Calculated properties

compound	space group	method	remark	result
Cu2STe3V	Cm, monoclinic	r²SCAN+D3(BJ)	-	density of states within about 0.4 eV of the Fermi energy 0.471 states/eV per atom; highest Γ-point phonon frequency of the simulation cell 462.1 cm⁻¹; mixing energy relative to Cu2VS4 and Cu2VTe4 in the P-42m structure -14.95 meV per atom
Co6Zn3Si2Ge	Cmmm	DFT-PBEsol	doubtful: it relaxed to a cell whose proportions differ from the given one's by over 8%	density of states within about 0.4 eV of the Fermi energy 0.549 states/eV per atom; VRH shear modulus G 70.27 GPa; E_VRH 188.9 GPa; highest Γ-point phonon frequency of the simulation cell 382.4 cm⁻¹; mixing energy relative to Co2ZnSi and Co2ZnGe in the P4/mmm structure 10.27 meV per atom; ν (Hill average) 0.344
Mg2Rh intermetallic	C2/m, monoclinic	OFR2	-	density of states within about 0.4 eV of the Fermi energy 0.337 states/eV per atom
niobium tantalum carbide NbTaC2	P4mm, tetragonal	DFT (r2SCAN)	-	density of states within about 0.4 eV of the Fermi energy 0.303 states/eV per atom
NbW2Mo9 intermetallic	Immm, orthorhombic	hybrid DFT (HSE06)	-	density of states within about 0.4 eV of the Fermi energy 0.430 states/eV per atom
niobium rhodium antimonide NbRhSb	F-43m, cubic	hybrid DFT (HSE06)	-	density of states within about 0.4 eV of the Fermi energy 0.621 states/eV per atom; spin polarization near the Fermi level 79.30 %; highest spin magnetic moment among all atomic sites 0.782 μB
NbAu2Ga	Cmmm	DFT (r2SCAN)	-	density of states within about 0.4 eV of the Fermi energy 0.500 states/eV per atom
B2 RuZr	Pm-3m	rev-vdW-DF2	-	density of states within about 0.4 eV of the Fermi energy 0.395 states/eV per atom
molybdenum aluminum gallium antimonide Mo3Al2GaSb3	Fmm2, orthorhombic	DFT (r2SCAN)	-	density of states within about 0.4 eV of the Fermi energy 0.149 states/eV per atom; highest Γ-point phonon frequency of the simulation cell 335.0 cm⁻¹; mixing energy relative to MoAlSb and MoGaSb in the I4mm structure 1.921 meV per atom
Nb2PtAl3 intermetallic	P63/mmc, hexagonal	DFT (LDA)	-	density of states within about 0.4 eV of the Fermi energy 0.411 states/eV per atom
TaSn3S5TeSe2	Pm	optB88-vdW	-	density of states within about 0.4 eV of the Fermi energy 0.282 states/eV per atom; mixing energy relative to TaSn3S5Se3 and TaSn3S5Te3 in the Pm structure 5.280 meV per atom
Ti3Nb3W2Al4 intermetallic	I4/mmm, tetragonal	WC	-	density of states within about 0.4 eV of the Fermi energy 0.789 states/eV per atom
TaNb2	P4/mmm	BEEF-vdW	-	density of states within about 0.4 eV of the Fermi energy 1.438 states/eV per atom
Ca6MgCd3Ga2	I4mm	PBEsol+D3(BJ)	-	density of states within about 0.4 eV of the Fermi energy 0.626 states/eV per atom
rhodium platinum copper telluride RhPtCu2Te8	C2/m, monoclinic	DFT (r2SCAN)	-	density of states within about 0.4 eV of the Fermi energy 0.391 states/eV per atom; highest Γ-point phonon frequency of the simulation cell 208.1 cm⁻¹; mixing energy relative to PtCuTe4 and RhCuTe4 in the P2/m structure 0.462 meV per atom
Sr6Ag3Al2Sn intermetallic	C2, monoclinic	rMS-RPBEl	doubtful: it relaxed to a cell whose proportions differ from the given one's by over 8%	density of states within about 0.4 eV of the Fermi energy 0.763 states/eV per atom